Computed values

RPBE predicts that a substitutional Co impurity at the Rh site in RhAl in Pm-3m (remark: it's magnetic in only some functionals) has a Co defect site moment along the supercell's total magnetic moment of 0.00 μ_B.